First-principles data

Na2MnSiO4 (Pc) was studied in r²SCAN+U (remark: without LO-TO splitting), where its maximum zone-center phonon frequency (no LO-TO splitting) equals 938 1/cm. Within DFT-r2SCAN, C$_{14}$H$_{20}$Cl$_{2}$N$_{2}$Na$_{2}$O$_{7}$S$_{2}$ (#5) (remark: signs depend on the cell's orientation) is found to have a second-harmonic generation coefficient d22 of -0.50 pm/V, a second-harmonic generation coefficient d23 of 0.46 pm/V, a second-harmonic generation coefficient d16 of 0.02 pm/V and a second-harmonic generation coefficient d14 of 0.01 pm/V. Within DFT-r2SCAN, barium calcium tungstate (#87) (for T = 300 K) is found to have an intragrain lattice thermal conductivity along a for a grain size of 100 nm of 1.4 W/(m·K), a lattice contribution to the thermal conductivity along b within one grain of size 100 nm of 1.4 W/(m·K) and a c-axis κ$_{ph}$ within one 100 nm crystallite of 1.4 W/(m·K). orthorhombic Ca$_{3}$AsN was studied in DFT-r2SCAN (remark: without LO-TO splitting), where its maximum zone-center phonon frequency (no LO-TO splitting) equals 501 1/cm. Within DFT-r2SCAN, potassium nitrite (#8) is found to have an average on-site force constant of K of 39 N/m, an average on-site force constant of N of 582 N/m and an average on-site force constant of O of 336 N/m. Within r²SCAN+U, Mn$_{3}$O$_{2}$F$_{4}$ (#136) is found to have an upper limit of the phonon spectrum of 691 1/cm, a frequency of the highest longitudinal optical (LO) mode at the Γ point of 689 1/cm, a mean phonon frequency of 309 1/cm, a Debye temperature Θ$_{D}$ based on the mean phonon frequency ⟨ω⟩ of 593 K, a width of the widest forbidden frequency range between phonon bands of 31 1/cm and a vibrational zero-point energy of 57.5 meV/atom. Within DFT-r2SCAN, calcium thioaluminate (#62) (for T = 600 K) is found to have a frequency ω at which the normalized cumulative κ$_{L}$ of 100 nm grains reaches 50% of 64 1/cm and a frequency ω at which the normalized cumulative κ$_{L}$ of 100 nm grains reaches 90% of 199 1/cm. kieserite-type MgSeO$_{4}$·H$_{2}$O (#15) was studied in DFT-r2SCAN, where its conduction-band Fröhlich electron–phonon coupling constant equals 2.30, its binding energy of the electron polaron equals 169 meV, its electron effective mass including polaronic renormalisation equals 0.86 m_e, its hole–LO-phonon Fröhlich coupling α$_{h}$ equals 5.87 and its average longitudinal optical (LO) phonon energy equals 71 meV. CdGaSbTe (R3m) was studied in HSE06 + spin-orbit coupling, where its intrinsic a-axis thermopower at 300 K equals -421 μV/K, its intrinsic a-axis thermopower at 600 K equals -272 μV/K, its intrinsic a-axis thermopower at 900 K equals -206 μV/K, its intrinsic Seebeck coefficient along the c axis at 300 K equals -623 μV/K, its intrinsic Seebeck coefficient along the c axis at 600 K equals -273 μV/K and its intrinsic Seebeck coefficient along the c axis at 900 K equals -139 μV/K. AgNiPd$_{2}$O$_{6}$ (#12) was studied in r²SCAN+U, where its mean phonon frequency ⟨ω⟩ for Ag atoms equals 83 1/cm, its mean phonon frequency ⟨ω⟩ for Ni atoms equals 291 1/cm, its mean phonon frequency ⟨ω⟩ for Pd atoms equals 264 1/cm and its mean phonon frequency ⟨ω⟩ for O atoms equals 457 1/cm. Within DFT-r2SCAN, ZnInON (#26) (remark: signs depend on the cell's orientation) is found to have an e$_{15}$ of -0.38 C/m2, an e$_{24}$ of -0.56 C/m2, an e$_{31}$ of -0.42 C/m2, an e$_{32}$ of -0.47 C/m2 and an e$_{33}$ of 1.26 C/m2. Within DFT-r2SCAN, In$_{2}$IrO$_{6}$ (#58) (for T = 600 K) is found to have a cubic anharmonic force as a percentage of the harmonic force at classical thermal displacements of 22, a percent 4-phonon contribution to τ⁻¹ of heat-carrying phonons of 11 and a Wigner coherence term as a percentage of total κ$_{L}$ of 12. Cs$_{2}$K$_{2}$TeO$_{5}$ (#136) (for T = 300 K) was studied in DFT-r2SCAN, where its phonon thermal conductivity (κ$_{ph}$) equals 0.78 W/(m·K), its lattice thermal conductivity κ$_{pure}$ of isotopically pure material equals 0.79 W/(m·K), its lattice contribution to the thermal conductivity with 100 nm grains equals 0.71 W/(m·K), its phonon thermal diffusivity equals 0.45 mm²/s, its isochoric heat capacity Cv equals 1.74 MJ/(m³ K) and its anharmonic phonon line width in % of frequency (heat-capacity-weighted average) equals 4.3. Within r²SCAN and r²SCAN+rVV10, Cd$_{7}$ZnTe$_{8}$ (#216) (remark: signs depend on the cell's orientation) is found to have a linear electrooptic coefficient r41 (electronic only) of 4.69 pm/V. MnP-type ruthenium monophosphide was studied in DFT-r2SCAN, where its mean phonon frequency ⟨ω⟩ for Ru atoms equals 172 1/cm and its mean phonon frequency ⟨ω⟩ for P atoms equals 326 1/cm. Hole transport in BiGaS$_{3}$ (#40) was studied in r²SCAN + spin-orbit coupling, where its Seebeck coefficient at 900 K and a carrier concentration of 1e+18 cm⁻³ equals 758 μV/K, its Seebeck coefficient at 900 K and a carrier concentration of 1e+19 cm⁻³ equals 560 μV/K, its Seebeck coefficient at 900 K and a carrier concentration of 1e+20 cm⁻³ equals 363 μV/K and its Seebeck coefficient at 900 K and a carrier concentration of 1e+21 cm⁻³ equals 172 μV/K.